First-principles data

We ran r2SCAN on a Ga atom (bonded to 4 O; 2.78 Å from the defect) at an O vacancy (charge +2; the missing O was bonded to 1 In, 1 Ga and 1 Zn; nearest metals In at 2.3 Å, Zn at 2.4 Å, Ga at 2.8 Å, In at 3.1 Å and Ga at 3.4 Å) in amorphous InGaZnO4 with a low mass density of 5.24 g cm⁻³ (remark: not checked against measurements; a learned potential made the glass; without the cell's charged background, about 0.2 eV higher per unit of positive charge; with the core hole its sign may differ) and found that its initial-state Ga 1s binding-energy shift (relative to its element's mean in the defect-free film) is 1.02 eV and its initial-state Ga 1s binding-energy shift (relative to the same atom without the defect) is 1.04 eV.